According to HSE, a monoclinic LuH<sub>2</sub>O<sub>2</sub>Cl(010) slab (P2<sub>1</sub>/m, No. 11) (slab thickness = 5.2 Å) has an E<sub>vac</sub> − E<sub>VBM</sub> of 8.32 eV.

According to GGA-PBEsol, a sheet of MnPt2Se6 has an E<sub>vac</sub> − E<sub>VBM</sub> of 5.41 eV.

At the GGA-PBEsol level, a gamma-cuprous iodide(110) slab (F-43m, No. 216) (slab thickness = 6.3 Å) shows an E<sub>vac</sub> − E<sub>VBM</sub> of 4.83 eV. Experiment gives CuI (F-43m) an ionisation energy of 6 eV (photoemission threshold).

According to r²SCAN, a hexagonal SnCsSb(11-20) slab (P6<sub>3</sub>mc, No. 186) (slab thickness = 4.5 Å) has an E<sub>vac</sub> − E<sub>VBM</sub> of 2.91 eV.